DFT-PBEsol run on Ga5AlN3As3 (space group P31m, trigonal) finished: volume per atom = 16.4 Å³ per atom
DFT-HSE06 run on Ba2La2SbAs (space group Cmcm) finished: volume per atom = 36.3 Å³ per atom
DFT-PBEsol run on Ta4NbW3Ir2 (space group Amm2) (remark: doubtful: it relaxed to a cell whose proportions differ from the given one's by over 8%) finished: volume per atom = 16.3 Å³ per atom
MEAM (force field) run on Co6Pd (space group R-3m, rhombohedral) finished: volume per atom = 11.7 Å³ per atom
DFT-HSE06 run on Cs3Bi3S3TeSe2 (space group Cm, monoclinic) finished: volume per atom = 33.6 Å³ per atom
DFT-PBEsol run on ScAgTe2 (space group P-421m, tetragonal) finished: volume per atom = 25.4 Å³ per atom
PET-OMat-S (machine-learned potential) run on Ta8Co (space group I4/mmm, tetragonal) finished: volume per atom = 17.4 Å³ per atom
PET-MAD-S 1.6 (machine-learned potential) run on Hf3ZrC2Sn2 (space group P3m1) finished: volume per atom = 17.5 Å³ per atom